DFT results

At the r2SCAN meta-GGA level, the (114) facet of Fe3AlN4 (iron aluminum nitride) (space group P-4m2) shows a VBM depth below vacuum of 4.5 eV. At the r2SCAN meta-GGA level, a 4H hexagonal perovskite barium germanate(10-12) slab shows a VBM depth below vacuum of 5.2 eV. At the r2SCAN+rVV10 level, a Na4TiTeSe3(10-1) slab (space group P21) shows a VBM depth below vacuum of 4.7 eV. At the r2SCAN meta-GGA level, the (11-20) facet of Cu3Sc2InO6 (copper scandium indium oxide) (space group P63/mcm) shows a VBM depth below vacuum of 5.0 eV. According to r2SCAN meta-GGA, the (111) facet of In4Hf3O12 (indium hafnium oxide) (space group P-1) has a VBM depth below vacuum of 6.8 eV. According to r2SCAN meta-GGA, the (100) facet of CaHfN2 (calcium hafnium nitride) (space group I41/amd) has a VBM depth below vacuum of 3.3 eV. At the r2SCAN+rVV10 level, a RaB2O4(001) slab (space group Pbcn) shows a VBM depth below vacuum of 5.5 eV. At the r2SCAN+rVV10 level, a Mg4As2O(011) slab (space group Pnma) shows a VBM depth below vacuum of 4.3 eV. At the r2SCAN+rVV10 level, the (100) surface of AlTe (space group C2/m) shows a VBM depth below vacuum of 5.0 eV. According to r2SCAN meta-GGA, the (110) facet of BaPdSe2 (barium palladium selenide) (space group Cmcm) has a VBM depth below vacuum of 3.7 eV. According to r2SCAN meta-GGA, the (100) facet of PbZnO2 (lead zinc oxide) (space group Pnnm) has a VBM depth below vacuum of 5.0 eV. According to r2SCAN+rVV10, the (010) facet of arsenic(III) sulfide (As2S3) (space group P21/c) has a VBM depth below vacuum of 6.0 eV. According to r2SCAN+rVV10, an ordered Sn0.2Ge0.8(112) slab (space group I41/a) has a VBM depth below vacuum of 4.8 eV. At the r2SCAN+rVV10 level, the (110) surface of Rb2PtTe2 (space group Immm) shows a VBM depth below vacuum of 3.3 eV. According to r2SCAN+rVV10, the (110) facet of Li3Al3Sb4 (lithium aluminum antimonide) (space group P-42m) has a VBM depth below vacuum of 4.2 eV. According to r2SCAN meta-GGA, a gadolinium aluminate perovskite(112) slab has a VBM depth below vacuum of 6.6 eV.